First-principles data

When the (110) surface of Cu₂PtCo₂ (Immm) (4.2 Å slab) is calculated with MACE-MPA-0 (machine-learned potential), the E_surf is 1.6 J/m2. We ran HSE on the (001) surface of Sr₂NF (Fd3̄m) (10.6 Å slab) and found that its E_surf is 0.5 J/m2. When the (100) surface of InSeO₃F (P2₁/m) (8.4 Å slab) is calculated with HSE03 (remark: doubtful: it includes the strain energy of another functional's geometry), the E_surf is 0.4 J/m2. When the (010) surface of NaSnF2Br (P21/m) (6.1 Å film) is calculated with LDA (remark: doubtful: it includes the strain energy of another functional's geometry), the E_surf is 0.3 J/m2. When the (100) surface of Pd₂PtHf (I4/mmm) (9.9 Å slab) is calculated with HSE (remark: doubtful: it includes the strain energy of another functional's geometry), the E_surf is 2.0 J/m2. We ran GGA-PBEsol on the (101) surface of Sc₂Sb (P4/nmm) (3.7 Å slab) and found that its E_surf is 1.5 J/m2. We ran GGA-PBEsol on the (110) surface of CrMo (Fd3̄m) (8.5 Å slab) and found that its E_surf is 3.2 J/m2. When the (112̄0) surface of InCdSbS (R3m) (8.8 Å slab) is calculated with r2SCAN+SOC (remark: doubtful: it includes the strain energy of another functional's geometry), the E_surf is 0.3 J/m2.